ST12 C | PBE+D4 (remark: doubtful: it includes the strain energy of another functional's geometry) | total energy with respect to the diamond structure 913.8 meV per atom